First-principles data

When adsorbed SiH$_{3}$ on TMS-capped α-cristobalite SiO$_{2}$(101), 2.4 O-TMS/nm² and 2.4 OH/nm² (molecular adsorption, coverage 0.61 nm⁻²) is calculated with ωB97M-V//r²SCAN+rVV10 (remark: not checked against measurements; distant slab atoms move, so it may depend on the cell's size; one of several forms of this termination; at best metastable, as a reacted form is lower in r2SCAN+rVV10), the energy of adsorption, negative when adsorption is favorable is -0.23 eV.

When AlHF$_{2}$ adsorbed on the Al/Ir-terminated IrAl(110) surface is calculated with r²SCAN+rVV10//rev-vdW-DF2 (remark: the same calculation in rev-vdW-DF2 missed its lab check; a bond is so stretched that an adsorbate may be little more than its pieces), the E$_{ad}$ (negative = bound) is -3.53 eV and the formation energy (reference species: Al(s), HF(g), H$_{2}$(g)) is -5.70 eV.

We ran HSE06-D3//r²SCAN+rVV10 on EtSH adsorbed on Si(110), with one H on each top Si atom (coverage 0.80 per nm², intact) (remark: not checked against measurements) and found that its energy of adsorption, negative when adsorption is favorable is -0.35 eV.

When adsorbed CF$_{4}$ on clean CoSi$_{2}$(111) with a Si–Co–Si triple layer as the outermost layer (molecular adsorption, coverage 0.91 nm⁻²) is calculated with rev-vdW-DF2 (remark: not checked against measurements), the energy of adsorption, negative when adsorption is favorable is -0.14 eV.

When Cl2 adsorbed on β-Si3N4(0001) with 6.0 F and 6.0 NH per nm² (coverage 0.67 per nm², intact) is calculated with rev-vdW-DF2//r²SCAN+rVV10 (remark: not checked against measurements), the energy of adsorption, negative when adsorption is favorable is -0.28 eV.

We ran RPBE-D3//r²SCAN+rVV10 on AsH3 adsorbed on amorphous InGaZnO4 with 6.9 OH per nm² (coverage 0.86 per nm², intact) (remark: not checked against measurements; one small patch, and a learned potential made the glass; the surface is metastable, as it has a lower form) and found that its energy of adsorption, negative when adsorption is favorable is -0.40 eV.

When CF4 adsorbed on 4H-SiC(0001), with one H on each top Si atom (coverage 1.02 per nm², intact) is calculated with ωB97M-V//r²SCAN+rVV10 (remark: not checked against measurements), the energy of adsorption, negative when adsorption is favorable is -0.16 eV.

When BF$_{3}$ adsorbed on OH-terminated amorphous HfO$_{2}$ (6.7 OH nm⁻²) (molecular adsorption, coverage 0.84 nm⁻²) is calculated with RPBE-D3//r²SCAN+rVV10 (remark: not checked against measurements; one small patch, and a learned potential made the glass; a bond of the surface opens), the energy of adsorption, negative when adsorption is favorable is -1.38 eV.

We ran RPBE//rev-vdW-DF2 on cyclo[CH(SiH3)CHCHCHCH] adsorbed on Si-terminated C54-TiSi2(111) (remark: the same calculation in rev-vdW-DF2 missed its lab check; some starts fell apart, so it may be short-lived) and found that its E$_{ad}$ (negative = bound) is 0.35 eV and its formation energy (gas-phase references: SiH$_{4}$, CH$_{4}$, H$_{2}$) is 7.02 eV.

We ran RPBE-D3//r²SCAN+rVV10 on hexafluorobutadiene adsorbed on bare α-Al2O3(0001) (molecular adsorption, coverage 0.73 nm⁻²) (remark: not checked against measurements) and found that its energy of adsorption, negative when adsorption is favorable is -0.77 eV.

When PH3 adsorbed on bare Cu2O(111) (coverage 0.81 per nm², intact) is calculated with rev-vdW-DF2//r²SCAN+rVV10 (remark: not checked against measurements; distant slab atoms move, so it may depend on the cell's size; the surface is metastable, as it has a lower form), the energy of adsorption, negative when adsorption is favorable is -1.49 eV.

When Ru(dmbd)(CO)3 adsorbed on Ru(0001) precovered with 7.5 O per nm² (1.59 nm² cell, dmbd: 2,3-dimethylbutadiene) is calculated with rev-vdW-DF2 (remark: this method missed its lab check on clean surfaces; an adsorbed state may be short-lived), the E$_{ad}$ (negative = bound) is -2.45 eV.

When N$_{2}$ on an AlN(0001) slab with NH$_{2}$ on three out of four top Al atoms and NH$_{3}$ on the others (molecular adsorption, coverage 1.00 nm⁻²) is calculated with HSE06-D3//r²SCAN+rVV10 (remark: not checked against measurements; the slab has an unscreened polarization field), the energy of adsorption, negative when adsorption is favorable is -0.11 eV.

We ran rev-vdW-DF2 on N$_{2}$H$_{4}$ adsorbed at the bare (100) face of cubic TaN, distorted (molecular adsorption, coverage 0.65 nm⁻²) (remark: the same calculation in r2SCAN+rVV10 missed its lab check; the thin slab distorts; the surface is metastable, as it has a lower form) and found that its energy of adsorption, negative when adsorption is favorable is -1.76 eV.

We ran r²SCAN+rVV10//rev-vdW-DF2 on MoO$_{2}$F$_{2}$ on Mo(110) with 23.2 preadsorbed B atoms per nm² (cell cross-section 1.12 nm^2) (remark: the same calculation in rev-vdW-DF2 missed its lab check on clean surfaces) and found that its E$_{ad}$ (negative = bound) is -0.47 eV.

When trimethyl(pyrrolidino)silane adsorbed on Si0.5Ge0.5(100)-(2×1), with one H on each dimer atom (coverage 0.82 per nm², intact) is calculated with HSE06-D3//r²SCAN+rVV10 (remark: not checked against measurements; one random arrangement of the alloy), the energy of adsorption, negative when adsorption is favorable is -0.67 eV.

When ZnCl$_{2}$ precursor or reactant on an unpassivated β-Ga$_{2}$O$_{3}$(010) surface (molecular adsorption, coverage 0.73 nm⁻²) is calculated with r²SCAN+rVV10 (remark: not checked against measurements; the surface is metastable, as it has a lower form; at best metastable, as a reacted form is lower in r2SCAN+rVV10), the energy of adsorption, negative when adsorption is favorable is -3.13 eV.

When Ni(dmap)2 adsorbed on Ni-terminated δ-Ni2Si(100) (axes b < a < c) precovered with 5.1 I per nm² (1.57 nm² cell, dmap: 1-dimethylamino-2-propoxide) is calculated with optB88-vdW//rev-vdW-DF2 (remark: the same calculation in rev-vdW-DF2 missed its lab check on clean surfaces), the E$_{ad}$ (negative = bound) is -1.43 eV.

We ran HSE06-D3//r²SCAN+rVV10 on O atom adsorbed on bare In$_{0.5}$Ga$_{0.5}$As(110) (coverage of 0.69 nm⁻²) (remark: the same calculation in r2SCAN+rVV10 missed its lab check; the alloy is an ordered stand-in; a bond of the surface opens) and found that its energy of adsorption, negative when adsorption is favorable is -4.31 eV and its E$_{ad}$ referenced to 0.5 O$_{2}$ is -1.59 eV.

When cyclo[CH2CH2CH2CH2CHCH] adsorbed on Ru/Si-terminated CsCl-type RuSi(110) is calculated with optB88-vdW//rev-vdW-DF2 (remark: the same calculation in rev-vdW-DF2 missed its lab check), the E$_{ad}$ (negative = bound) is -0.92 eV and the formation energy (reference species: CH$_{4}$(g), H$_{2}$(g)) is 4.29 eV.

When BMe3 adsorbed on a free monolayer of MoS2 (coverage 0.72 per nm², intact) is calculated with rev-vdW-DF2//r²SCAN+rVV10 (remark: not checked against measurements), the energy of adsorption, negative when adsorption is favorable is -0.36 eV.

We ran ωB97M-V//r²SCAN+rVV10 on H$_{2}$Se on clean anatase TiO$_{2}$(101) (molecular adsorption, coverage 0.86 nm⁻²) (remark: not checked against measurements) and found that its energy of adsorption, negative when adsorption is favorable is -0.68 eV.

When CF$_{2}$ on the bare RuAl(110) surface (molecular adsorption, coverage 1.00 nm⁻²) is calculated with vdW-DF2 (remark: the same calculation in r2SCAN+rVV10 missed its lab check; at best metastable, as a reacted form is lower in r2SCAN+rVV10), the energy of adsorption, negative when adsorption is favorable is -2.28 eV.

We ran rev-vdW-DF2//r²SCAN+rVV10 on CoCp(CO)2 adsorbed on hydroxylated rutile SnO2(110), with 4.7 terminal OH and 4.7 bridging OH per nm² (molecular adsorption, coverage 0.78 nm⁻²) (remark: not checked against measurements; the gap nearly closes, so it's sensitive to the cell and method; depends on the slab's thickness) and found that its energy of adsorption, negative when adsorption is favorable is -0.53 eV.